Calculated properties

Compound; Symmetry; System; Functional; Remark; Result
alpha-Ta2C; P-3m1; -; HSE06; -; bulk modulus K 279 GPa
Ta2Ni5; Ibam, No. 72; (110) surface plane, 11.0 Å thick film; MS0; -; near-Fermi-level density of states (DOS, window half-width ≈ 0.2 eV) 0.693 states/eV per atom
CoCuAl4; P3m1, No. 156; neutral missing cobalt atom (VCo), cell size N_atoms = 24; PBEsol; -; "near-Fermi-level density of states (DOS, window half-width ≈ 0.4 eV) 0.450 states/eV per atom; net μ_spin per cell 0.000 Bohr magnetons; largest atomic spin magnetic moment 0.000 Bohr magnetons"
Nb2Rh9Zn; P4/mmm, No. 123; neutral niobium antisite on the zinc site (NbZn), 48-atom cell, chemical potentials of the pure elements; HSE06; doubtful: it includes the strain energy of another functional's geometry; defect formation enthalpy ΔH_f -2.02 eV
L12 VPd3; -; (111) surface plane, 6.6 Å thick film; MEAM (force field); -; surface formation energy 1.84 J/m^2
WInO4; Cmmm, No. 65; neutral missing tungsten atom (VW), cell size N_atoms = 24; HSE06; -; near-Fermi-level density of states (DOS, window half-width ≈ 0.4 eV) 0.174 states/eV per atom
Zr2NiCu; P2_1/m, No. 11; (001) surface plane, 11.9 Å thick film; vdW-DF3-opt1; doubtful: it includes the strain energy of another functional's geometry; surface formation energy 2.19 J/m^2
CoCu6Al; R-3m, No. 166; (11-20) surface plane, 10.1 Å thick film; HISS; doubtful; work function Φ 4.68 eV
LaScNi4; F-43m, No. 216; neutral missing nickel atom (VNi), cell size N_atoms = 24; r2SCAN; -; near-Fermi-level density of states (DOS, window half-width ≈ 0.4 eV) 0.707 states/eV per atom
Pt4Cu3Al; C2/m, No. 12; -; AM05; -; near-Fermi-level density of states (DOS, window half-width ≈ 0.4 eV) 0.443 states/eV per atom
chromium disilicide; Fddd, No. 70; (010) surface plane, 9.5 Å thick film; PET-OMat-S (machine-learned potential); -; surface formation energy 1.99 J/m^2
YSc2Hf3N6; C2/m; -; HSE06; -; near-Fermi-level density of states (DOS, window half-width ≈ 0.4 eV) 0.203 states/eV per atom